First-principles data

Sr$_{4}$SnTe$_{5}$ (I4/mmm), under uniaxial strain of +1.5% in the [001] direction by DD-RSH-CAM => computed VBM–CBM gap 1.2 eV
WC-type zirconium monosulfide, -1% (10$\bar{1}$0) biaxial strain by r²SCAN => near-Fermi-level density of states (DOS, window half-width ≈ 0.2 eV) 0.086 states/eV per atom, elastic strain energy 3.138 meV/atom, mean in-plane normal stress in the tension-positive convention -2.876 GPa
Ti$_{2}$NbV$_{2}$Fe (C2/m), -3% (100) biaxial strain by HSE06 => computed VBM–CBM gap 0.0 eV
InSbSe$_{2}$ (R$\bar{3}$m) by PBEsol => E$_{form}$ -0.3 eV per atom
CuCoP (P4/nmm) by r²SCAN => net magnetization 0.1 μ_B/atom
AlB3P4 (Cm) by r²SCAN => computed VBM–CBM gap 0.7 eV
Mg$_{5}$InGa (P4/mmm) by SevenNet-0 (machine-learned potential) => volume 23 Å^3/atom
RuAl5 (Pmmm) by MACE-MPA-0 (machine-learned potential) => volume 15 Å^3/atom